| formula | system | functional | Bader charge of As (ground state) [e] | Bader charge of As (with the core hole, counting its charge) [e] | adsorbate's gain of Bader electrons with the core hole (which overstates the charge transfer) |
|---|---|---|---|---|---|
| bare GaAs(110) | As atom (bonded to 3 H, and to Ga of the surface) of intact adsorbed AsH3, coverage 0.74 per nm² | r2SCAN on r2SCAN+rVV10 geometries | 0.69 | 0.44 | 0.37 |